When the (110) facet of Cr1 Rb2 Se3 in C2/m is calculated with r²SCAN+rVV10 (remark: perhaps lowered by a distortion), the specific surface energy is 0.3 J/m^2. We ran HSE06 on Ag1 Ba2 O6 Re1 in I4/m and found that its computed band gap is 2.5 eV. We ran r2SCAN on Sn5 Te6 in P-1 and found that its bulk modulus is 34 GPa. When the (10-17) facet of Al1 Cd1 O2 in R-3m is calculated with r²SCAN+U, the specific surface energy is 0.5 J/m^2. When the (100) surface of SrLa2O4 in Fd-3m is calculated with r2SCAN, the specific surface energy is 0.8 J/m^2. When Ga19 Nb4 O40 P1 Zn1 in P1 is calculated with r2SCAN, the bulk modulus is 171 GPa. We ran r²SCAN+rVV10 on the (114) facet of Ag2 Sb1 Sm5 in I4/mcm and found that its specific surface energy is 1.1 J/m^2. When BaMg3GaAlGe2O10Cl2 in P21 is calculated with HSE06, the computed minimum direct energy gap is 5.86 eV, the D_calc is 4.12 g/cm³ and the energy above the convex hull of competing phases is 34 meV per atom. We ran PBEsol on Au3 Cu1 Hf4 in Pmm2 and found that its net magnetization is 0.0 μ_B/atom. When Li3Ca2AlAs2Se2 in P2/m is calculated with r²SCAN+rVV10, the computed band gap is 1.5 eV. We ran HSE06 on Ac2 Hf1 Mg1 Te6 in P2_1/c and found that its computed minimum direct energy gap is 0.33 eV. We ran HSE06 on Li2CuAl3Ge6N12 in Pc and found that its computed band gap is 2.8 eV.